Computed values

monoclinic Al3BS6 (C2, No. 5) | r²SCAN | density 2.42 g/cm³ | cohesive energy 4.44 eV/atom
monoclinic Cs3Ge3BrCl8 (Cm, No. 8) | r2SCAN+rVV10 | energy of formation -1.6 eV/atom
Sr4Ca3Nb8O24 (Pm), wavelength: 633, thickness: 10 | r²SCAN | least plasma energy over polarisations 3.87 eV | ratio of the second-greatest to the greatest of the three principal plasma energies 0.99 | width of the hyperbolic range of photon energy 0.00 eV | mean ε2 of the transitions between bands from 800 to 2500 nm 1.0
rhombohedral ZnCu2Ba (R-3m, No. 166) | GGA-PBEsol | volume 22 Å³/atom
hexagonal Ba2B3S6Br (P-6, No. 174) | HSE06 | electronic permittivity 3.40 | lowest optical vibration at Γ 42 cm⁻¹ | highest vibration at Γ, with the longitudinal shift 974 cm⁻¹
triclinic Nb2Se3Cl4 (P1, No. 1) | HSE06 | computed band gap 2.1 eV
cubic TaSmBa2O6 (Pn-3, No. 201) | HSE06 (remark: 4f levels left out) | computed least direct gap 4.96 eV
triclinic Ag2TmAsS4 (P1, No. 1) | r2SCAN+rVV10 | density 5.92 g/cm³ | energy above competing phases 22 meV/atom